Computed values

Ni3Si (trinickel silicide) (space group Pm-3m), Si vacancy (VSi) | r2SCAN (remark: not checked against measurements; uses lower magnetic states in which it wasn't relaxed) | migration volume ΔVm: 3.3 Å³ | ν0 (Vineyard): 130 THz | magnitude of the unstable-mode frequency at the saddle point: 3.8 THz
thermal ALD of Al3Ti on Al-terminated Al3Ti(110) from TiCl4, then AlCl3, then H2, doses: 10 Pa for 2 s then 100 Pa for 10 s then 100 Pa for 10 s, with 5 s purges | a mean-field microkinetic model on optB88-vdW//rev-vdW-DF2 (worse than guessing on published processes) (remark: this model missed its lab check; saturation is unsure, as dense layers rebuild the surface; no growth of Al3Ti; that may be false, as this functional puts deposition too far uphill) | net Al gain per ALD cycle at a substrate temperature of 100 °C: 0.00 atoms/nm² | net Ti gain per ALD cycle at a substrate temperature of 100 °C: 0.00 atoms/nm² | net Al gain per ALD cycle at a substrate temperature of 200 °C: -0.039 atoms/nm² | net Ti gain per ALD cycle at a substrate temperature of 200 °C: -0.013 atoms/nm²
isolated Co adatom on Mo(110) with 25% Al in the top layer | RPBE (remark: not checked against measurements; functionals disagree on its spin; the added element's arrangement is assumed) | hopping barrier along the easiest diffusion direction: 0.660 eV
F⁻ attack on SiF3-H in water with cleavage of the Si–H bond, associative pathway, 3 additional explicit waters, etchant concentration 1 mol/L | ωB97M-V/SMD//B3LYP-D4 (remark: this method missed its lab check) | Gibbs free energy of the reactant complex relative to the separated reactants at 25 °C: 28.8 kJ/mol | Gibbs free energy of the first intermediate (adduct) relative to the separated reactants at 25 °C: -34.6 kJ/mol | ΔG(separated reactants → transition state 2) for forming the Si–O bond at 25 °C: -16.5 kJ/mol | free energy of intermediate 2 (an adduct) with respect to the isolated reactants at 25 °C: -21.4 kJ/mol | Gibbs energy of the third transition state relative to the separated reactants (Si-H breaks and 3 H transfers, 25 °C): 41.6 kJ/mol | Gibbs free energy change from the separated reactants to the product complex at 25 °C: -120.3 kJ/mol
Sr-doped m-Hf0.5Zr0.5O2 (P21/c), 3.12 cat% Sr, with 1.56% compensating O vacancies, polar-phase (111) in-plane lattice, ε∥ = +2%, this phase in its lowest-energy epitaxial orientation, single quasirandom Zr16Hf15SrO63 supercell | LDA (remark: not checked against measurements) | direction-averaged clamped-strain static permittivity: 19.6 | static relative permittivity perpendicular to the film plane, strain held fixed, long axis inclined about 55° and twofold axis about 55° to the normal, the normal within the obtuse monoclinic angle: 20.4 | average high-frequency dielectric constant ε∞: 5.25 | smallest principal component of the clamped static dielectric tensor: 16.7 | intermediate principal static dielectric constant (strain-clamped): 20.6 | highest principal static k value at fixed strain: 21.4
beta-gallium(III) oxide (space group C2/m), Sn incorporated on the Ga sublattice (SnGa), charge +1, on the Ga site with 6 O at 1.94 to 2.07 Å, atom: O with 2 Ga at 1.86 to 1.98 Å and 1 Sn at 2.03 Å, 2.0 Å from the defect | r2SCAN ΔSCF (remark: such values missed their lab check) | ΔEB(O 1s) relative to the same site in the perfect lattice: 0.74 eV | ΔEB(O 1s) relative to the perfect-crystal O site average: 0.51 eV | initial-state component of the oxygen 1s XPS chemical shift, referenced to the same crystallographic site in the defect-free host: 0.78 eV | final-state contribution to the O 1s core-level shift relative to the same site in the perfect crystal: -0.04 eV
a-InGaZnO (In:Ga:Zn = 2:1:2), O atom (bonded to 1 Ga and 2 Zn at 1.82 to 1.95 Å), sample 2, generated by quenching, no defect introduced | r2SCAN (remark: such values missed their lab check; a learned potential made the glass) | ¹⁷O QCC (C_Q): 4.89 MHz | ηQ: 0.53
rutile TiO2 with 2 Ti replaced by La and 1 oxygen vacancy in a supercell of 8 formula units, most stable arrangement found, (001)-oriented film, +2% in-plane biaxial strain, P1 symmetry, axes of the ideal rutile cell, a ≤ b, monodomain, clamped-cell response at 0 K | r2SCAN+rVV10 with PBEsol's Born charges and ε∞ (remark: this method missed its lab check; the rutile cell is partly reconstructed; r2SCAN+rVV10 missed a lab check of how strain shifts anatase's soft mode; undoped rutile TiO2 comes out much too soft) | polarisation response to a 1 MV/cm field normal to the film, in the more polarisable sense: 2.59 μC cm⁻² | capacitive energy density at 1 MV/cm (E ⊥ film plane, softer bias direction): 1.31 J/cm³
sinoite (disilicon dinitride oxide), vacancy–vacancy defect pair (VSi–VO), charge -1, spin 1/2, about C1 symmetry, nucleus: N with 2 Si at 1.63 Å, 2.98 Å from the atom with the most spin | HSE06 | ¹⁴N HFC principal value Aii (lowest in magnitude): 14.7 MHz | ¹⁴N HFC principal value Aii (second largest in magnitude): 14.9 MHz | largest-magnitude principal value of the ¹⁴N hyperfine tensor: 24.1 MHz | core contribution to A_iso(¹⁴N): -2.74 MHz
vacancy left by removing one Si atom from the Si-terminated (021) surface of C49 ZrSi2, ideal truncation of the bulk crystal | RPBE (remark: not checked against measurements; another, rearranged cut of this plane is lower; this ideal face wouldn't be stable in equilibrium) | E_f,eff (300 °C, stoichiometric bulk reference): 0.39 eV
lutetium-doped ZrO2 in the polar Pca2_1 phase, Lu on 18.8% of cation sites with compensating V_O on 4.69% of O sites, zero pressure, one Zr26Lu6O61 SQS | r2SCAN+rVV10 (remark: the polar phase is strongly distorted) | average Bader charge of Lu: 2.22 e | average Bader charge of Zr: 2.68 e | average Bader charge of O: -1.36 e
amorphous In-Ga-Zn oxide (In:Ga:Zn = 4:2:3), In atom (bonded to 5 O; 2.64 Å from the defect) at interstitial H (charge -1; as H on metal; nearest metals In at 1.8 Å, In at 2.0 Å, Ga at 2.1 Å, In at 2.6 Å and In at 3.5 Å) | LAK on r2SCAN geometries (remark: such values missed their lab check, which had only other elements; a learned potential made the glass; usually not the lowest form at this charge) | indium-115 quadrupolar coupling C_Q: 132 MHz
Ga at the Σ5 symmetric tilt grain boundary on the (310) plane with [001] tilt axis in fcc Cu, solute concentration at the boundary of 1 atom/0.81 nm² | RPBE (remark: the same calculation in r2SCAN missed its lab check) | energy change on moving the solute from a substitutional site in bulk Cu to the most stable segregation site: -0.17 eV
bare RuAl(110) surface, O atom (in C2CoNO3; bonded to C, and to Ru of the surface) of reacted Co(CO)3(NO) (split into C2CoNO3 (on Al and Ru) and CO (on Ru)), surface concentration Γ = 1.00 nm⁻² | RPBE ΔSCF on r2SCAN+rVV10 geometries (remark: not checked against measurements; other products may be lower) | O 1s binding energy shift relative to O bonded to C in gas-phase Co(CO)3(NO) (work function of the adsorbate-free surface added): -4.38 eV
α-quartz SiO2 (space group P3221), interstitial Pt, net spin 0 μB at charge +2 and 1 μB at charge +1 | DD-r2SCAN (remark: a lower electronic state was found; such values missed their lab check) | Eem for electron capture at q = +2 (vertical, if radiative): 5.21 eV | vertical absorption energy for exciting an electron from the defect at charge +1 to the conduction band: 8.75 eV | vertical emission energy for radiative hole capture at charge state +1: 1.84 eV | E_opt (vertical), hole photoionization to the valence band from charge +2: 5.37 eV
dissociation of adsorbed CH3CHCHC into adsorbed CH2CHCHC and H on Ir(111) | rev-vdW-DF2 | length of the breaking C-H bond in the transition state: 1.49 angstrom | transition-state imaginary-mode wavenumber with immobile slab atoms, sign dropped: 747 1/cm | net adsorbate charge at the transition state from Bader analysis: -0.35 e | ZPE correction to Ea,fwd: -0.13 eV
decomposition of chemisorbed or physisorbed Al(CH3)2BrCl to surface-bound Al(CH3)2Cl and Br on Al/Sc-terminated Al3Sc(111) | harmonic transition-state theory on r2SCAN+rVV10//rev-vdW-DF2 (remark: the same calculation in rev-vdW-DF2 missed its lab check on barriers) | log10(kf/s⁻¹) at 200 °C: 11.5 | log10(kf/s⁻¹) at 300 °C: 11.7 | log10(kf/s⁻¹) at 400 °C: 11.8 | log10 kb (s⁻¹ per site, unit coverages) at 300 °C: 8.0
the gas-phase dissociative ionization e⁻ + CrO2Cl(NH2) → CrO2(NH2) + Cl⁺ + 2 e⁻ | ωB97M-V//ωB97X-D3(BJ) (remark: not checked against measurements; unsure, as CCSD(T) disagrees; the double hybrid and the other functionals disagree) | thermochemical onset at 0 K: 15.86 eV
pristine monoclinic ZrO2(-111), N atom (bonded to 2 C, and to Zr of the surface) of intact adsorbed pyridine, surface concentration Γ = 0.75 nm⁻² | r2SCAN on r2SCAN+rVV10 geometries | Bader effective charge of nitrogen in the ground state: -1.37 e | Bader charge on N in the core-hole state, including the charge of the hole: -1.22 e | screening electrons gained by the adsorbate with the core hole (Bader count, which overstates charge transfer): 0.17
acac ligand detachment from Rh(acac)3* to give Rh(acac)2* + acac* on Rh(111) with O preadsorbed at 5.1 × 10¹⁴ atoms/cm², 1.57 nm² cell, acac: acetylacetonate | rev-vdW-DF2 (remark: DFT didn't follow the whole path) | length of the breaking Rh-O bond in the transition state: 2.39 angstrom | transition-state imaginary-mode wavenumber with immobile slab atoms, sign dropped: 160 1/cm | net adsorbate charge at the transition state from Bader analysis: -0.49 e | ZPE correction to Ea,fwd: -0.05 eV
amorphous Al2O3 with 7.2 OH per nm², reaction CF3C2H4SH → C3H4F3S* + H* (by S-H scission), 1.11 nm² cell | rev-vdW-DF2//r2SCAN+rVV10 (remark: r2SCAN+rVV10 missed its lab check on barriers; a lower path may exist; one patch of a glass that a learned potential made; the slab has a lower form) | activation energy from the adsorbed state: 0.80 eV | TS energy relative to separated reactants: -0.05 eV
amorphous In-Ga-Zn oxide (In:Ga:Zn = 3:1:1) | DD-RSH-CAM (Thomas-Fermi range) (remark: a learned potential made the glass; this method's gaps are too wide, to judge by measurements; larger cells give narrower gaps) | theoretical bandgap with tail states included: 3.78 eV
missing O atom near the interface of an Al2O3 film on GaN(0001), GaN(0001)/a-Al2O3, Ga face, interface 1, 3.6 Å into a-Al2O3, site coordinated by 3 Al | HISS (remark: one site in one model; shallow levels aren't counted; a lower structure may be missing) | stable charge state q at EF = EV (GaN): 2 e | charge state with the lowest formation energy for EF at the CBM of GaN: 0.00 e
W (tungsten) (space group Im-3m), substitutional Cr on the W site at the maximum of the generalized stacking fault energy (GSFE) curve for 1/2[1-11] slip on the (110) plane | r2SCAN (remark: not checked against measurements; the guest's magnetic state differs between sites) | E_seg at the site nearest the fault plane, negative for binding: -0.150 eV | change in fault energy per 1% of sites, estimated for a dilute random solid solution: -10.0 mJ/m²
adsorbed Ta(NH2)Br3 on ε-TaN(10-11) (N termination) | rev-vdW-DF2 (remark: some starts fell apart, so it may be short-lived) | max. N-H bond length (adsorbate): 1.03 angstrom
a-InGaZnO (In:Ga:Zn = 10:1:1), In atom (bonded to 6 O; 3.72 Å from the defect) at interstitial H (charge -1; as H on metal; nearest metals In at 1.8 Å, In at 2.1 Å, In at 2.9 Å, In at 2.9 Å and In at 3.2 Å) | HSE06 on r2SCAN geometries (remark: such values missed their lab check, which had only other elements; a learned potential made the glass; usually not the lowest form at this charge) | indium-115 quadrupolar coupling C_Q: -175 MHz
pristine monoclinic HfO2(-111), surface Hf atom (bonded to 7 O, and to F of the adsorbate; 1.5 Å below the adsorbate-free surface's top heavy atom) beside reacted F2 (split into 2 × F (on Hf)), surface concentration Γ = 0.76 nm⁻² | r2SCAN ΔSCF on r2SCAN+rVV10 geometries (remark: its lab check passed, but had no case like this; its calibration, in a metal, may not carry over; other products may be lower; less sure for a transition metal in a compound) | Hf 4f7/2 core-level binding energy (CLBE, from the surface's pre-adsorption vacuum level, aligned to one measured peak): 21.20 eV
single Co atom on unsupported graphene with a six-carbon hole (one ring) functionalized with F, one per rim atom on all 6 rim atoms, relaxed adsorbed position, 72 atoms per periodic cell of the sheet | r2SCAN+rVV10 | adatom-side work function: 3.75 eV
reaction Ni(EtCp)* → Ni* + (EtCp)* on Ni-terminated δ-Ni2Si(100) (axes b < a < c) | RPBE//rev-vdW-DF2 (remark: this method puts whole depositions too far uphill) | energy of reaction with all species adsorbed separately: 0.23 eV
gas-phase reaction Sc(NHMe)3 → Sc(NHMe)2 + NHMe | a collision-limit estimate on r2SCAN-D4//PBE0-D3(BJ) (remark: not checked against measurements) | upper-limit estimate of log10(k∞ / s⁻¹) at T = 200 °C: -21.9 | upper-limit estimate of log10(k∞ / s⁻¹) at T = 300 °C: -14.8 | upper-limit estimate of log10(k∞ / s⁻¹) at T = 400 °C: -9.8
diamond cubic silicon, Ge at an interstitial site (Ge_{i}), charge 0, atom: Ge with 7 Si at 2.37 to 2.91 Å, part of the defect | r2SCAN ΔSCF (remark: such values missed their lab check; one k-point can split like atoms by about 0.3 eV) | Ge 2p BE shift referenced to the germanium-on-silicon defect with charge 0: 0.00 eV | initial-state contribution to the Ge 2p core-level shift relative to substitutional Ge on the Si site in charge state 0: 0.17 eV | final-state relaxation contribution to the Ge 2p BE shift (reference: Ge on the Si sublattice at charge 0): -0.17 eV
the gas-phase dissociation SnH2(NMe2)2 → SnH2(NMe2) + NMe2 | ωB97M-V//ωB97X-D3(BJ) (remark: not checked against measurements) | bond dissociation energy D_0: 2.46 eV